Calculated properties

Crystal, Case, Method, Bond length from Fe to the ligand's ring N [Å], Bond length from Fe to hydroxide [Å], Shortest bond length from Fe to water [Å], Longest bond length from Fe to water [Å]
[Fe(C₂H₄N₄)(OH)(H₂O)₄]2+ (solvent: water), "octahedral, sextet, ligand bound by 1 ring N, protonated at ring N; ligand, in any protonation state: 3-amino-1,2,4-triazole", B3LYP-D4/C-PCM with no outer waters, 2.056, 1.844, 2.118, 2.157